DFT results

monoclinic HfO2 (P21/c), F on O's site next to interstitial H, charge -2, on the O site with 4 Hf at 2.14 to 2.25 Å, atom: Hf with 1 H at 2.02 Å, 6 O at 2.06 to 2.33 Å and 1 F at 2.31 Å, 2.0 Å from the defect / DFT-r2SCAN / ground-state Bader charge of Hf 2.44 e / change in Hf Bader charge relative to the perfect crystal -0.21 e